Q: What does rev-vdW-DF2 give for neutral molybdenum on the selenium site (site 2 of 3) in WMo₃Se₃Te₅ (P3m1) (36 atoms per supercell, pure elements as reference)?
A: The formation energy is 4.84 eV.